Calculated properties

LAK on r2SCAN geometries predicts that an O atom (bonded to 3 In and 1 Zn; 3.40 Å from the defect) at an O vacancy (charge +2; the missing O was bonded to 2 In and 2 Zn; nearest metals Zn at 1.8 Å, Zn at 2.0 Å, In at 2.4 Å, In at 2.4 Å and Ga at 3.1 Å) in amorphous mixed oxide of indium, gallium and zinc in the atomic proportions 5:1:3 (remark: such values missed their lab check; a learned potential made the glass; includes a lasting rearrangement of the glass) has a ¹⁷O NMR quadrupolar coupling parameter C_Q of 2.84 MHz.

RPBE-D3//r2SCAN+rVV10 predicts that SiMe3(NMe2) adsorbed on fluorinated MgO(111), with 13.1 bridging F per nm² (molecularly adsorbed at 1.09 per nm²) (remark: not checked against measurements) has an E_ads (negative for stable adsorption) of -0.55 eV.

optB88-vdW//rev-vdW-DF2 gives the reaction Co(iPr-amd)2* → Co(CH3CH(CH3)NC(CH2)NCH(CH3)CH3)(iPr-amd)* + H* on Si-terminated CoSi2(111) precovered with 6.1 H per nm² (1.49 nm² cell, iPr-amd: N,N'-diisopropylacetamidinate) (remark: the same calculation in rev-vdW-DF2 missed its lab check on clean surfaces' barriers; any barrier to entering the layer is left out) a saddle-point energy with respect to the gaseous reactant of -1.37 eV.

r2SCAN gives an In atom (bonded to 6 O; to 5 O without the defect; 3.29 Å from the defect) at interstitial H (charge -1; as a hydroxyl; nearest metals Ga at 2.3 Å, Ga at 2.4 Å, Ga at 2.6 Å, Ga at 3.0 Å and In at 3.3 Å) in indium gallium oxide (amorphous, 1 In per 2 Ga) (remark: not checked against measurements; a learned potential made the glass; metals trap two of the electrons, and in HSE06 such forms are almost never as stable as charge +1; without the cell's charged background, about 0.2 eV higher per unit of positive charge; with the core hole its sign may differ) an initial-state In 1s core-level shift (CLS) from the mean In binding energy in the defect-free film of 0.12 eV and an In 1s binding energy shift without final-state effects, relative to the same atom in the absence of the defect of -0.28 eV.